| Formula | Symmetry | Functional | Remark | Result | experiment |
|---|---|---|---|---|---|
| monoclinic Mn2GdNa3O6 | C2/m | r²SCAN+U+rVV10 | - | largest atom-resolved magnetic moment 6.80 μB; saturation magnetization 0.00 T; magnetic energy difference ΔE = E_other − EFM (lowest-energy other order) -22 meV per magnetic atom | - |
| cubic Ni20U3B6 | Fm-3m | DFT (r2SCAN) | the magnetic order is undecided | largest atom-resolved magnetic moment 1.25 μB; saturation magnetization 0.14 T; absolute value of the spin polarization at EF 13 % | - |
| tetragonal CuMnP | P4/nmm | r²SCAN+rVV10 | - | largest atom-resolved magnetic moment 3.56 μB; saturation magnetization 0.00 T; absolute value of the spin polarization at EF 0.0 %; magnetic energy difference ΔE = E_other − EFM (lowest-energy other order) -243 meV per magnetic atom | - |
| tetragonal AuPtMn4 | P4/mmm | DFT (r2SCAN) | - | largest atom-resolved magnetic moment 3.98 μB; saturation magnetization 0.00 T; absolute value of the spin polarization at EF 0.0 %; magnetic energy difference ΔE = E_other − EFM (lowest-energy other order) -365 meV per magnetic atom | - |
| tetragonal ZnOsCoV | P4/nmm | DFT (r2SCAN) | - | largest atom-resolved magnetic moment 1.25 μB; saturation magnetization 0.00 T; absolute value of the spin polarization at EF 0.0 %; magnetic energy difference ΔE = E_other − EFM (lowest-energy other order) -35 meV per magnetic atom | - |
| tetragonal TcMnSr2O6 | I4/m | r²SCAN+U | - | largest atom-resolved magnetic moment 3.26 μB; saturation magnetization 0.20 T; absolute value of the spin polarization at EF 90 %; magnetic energy difference ΔE = E_other − EFM (lowest-energy other order) 30 meV per magnetic atom | - |
| orthorhombic TaCrO4 | Cmmm | r²SCAN+U | - | largest atom-resolved magnetic moment 2.45 μB; saturation magnetization 0.00 T; magnetic energy difference ΔE = E_other − EFM (lowest-energy other order) -6 meV per magnetic atom | - |
| rhombohedral GdTi3B4O12 | R32 | DFT (r2SCAN) | - | largest atom-resolved magnetic moment 6.87 μB; saturation magnetization 0.22 T; magnetic energy difference ΔE = E_other − EFM (lowest-energy other order) 0.0 meV per magnetic atom | - |
| tetragonal CrRbF4 | P4/mbm | r²SCAN+rVV10 | - | largest atom-resolved magnetic moment 2.35 μB; saturation magnetization 0.00 T; magnetic energy difference ΔE = E_other − EFM (lowest-energy other order) -12 meV per magnetic atom | - |
| SrRh2Sb2 | I4/mmm | DFT (r2SCAN) | - | largest atom-resolved magnetic moment 0.38 μB; saturation magnetization 0.09 T; absolute value of the spin polarization at EF 8 %; magnetic energy difference ΔE = E_other − EFM (lowest-energy other order) 1 meV per magnetic atom | - |
| monoclinic NiCe2Ge6 | C2/m | DFT (r2SCAN) | - | largest atom-resolved magnetic moment 0.86 μB; saturation magnetization 0.00 T; absolute value of the spin polarization at EF 0.0 %; magnetic energy difference ΔE = E_other − EFM (lowest-energy other order) -6 meV per magnetic atom | - |
| tetragonal PtFe3 | P4/mmm | DFT (r2SCAN) | - | largest atom-resolved magnetic moment 3.13 μB; saturation magnetization 2.07 T; absolute value of the spin polarization at EF 55 %; magnetic energy difference ΔE = E_other − EFM (lowest-energy other order) 143 meV per magnetic atom | PtFe3 (Cu3Au (L1_2) type, ordered, Pm-3m): saturation moment per atom = 2.2 μB (extrapolated to 0 K, magnetization); PtFe3 (Cu3Au type, Pm-3m): ordered moment = 2.7 μB (for Fe, 4.2 K, atomically ordered) |
| α-FeSO4 | - | hybrid DFT (HSE06) | - | largest atom-resolved magnetic moment 3.45 μB; saturation magnetization 0.00 T; magnetic energy difference ΔE = E_other − EFM (lowest-energy other order) -5 meV per magnetic atom | ordered moment = 4.1 μB (orthorhombic, for Fe, 4.2 K) |
| orthorhombic CrNaH3 | Pnma | DFT (r2SCAN) | - | largest atom-resolved magnetic moment 2.14 μB; saturation magnetization 0.00 T; absolute value of the spin polarization at EF 0.0 % | - |
| tetragonal CrFr3F5 | P4/mbm | r²SCAN+U | the magnetic order is undecided | largest atom-resolved magnetic moment 3.09 μB; saturation magnetization 0.22 T; magnetic energy difference ΔE = E_other − EFM (lowest-energy other order) 0.0 meV per magnetic atom | - |
| tetragonal Mn2TlTe2 | I4/mmm | DFT (r2SCAN) | - | largest atom-resolved magnetic moment 4.06 μB; saturation magnetization 0.00 T; absolute value of the spin polarization at EF 0.0 %; magnetic energy difference ΔE = E_other − EFM (lowest-energy other order) -123 meV per magnetic atom | - |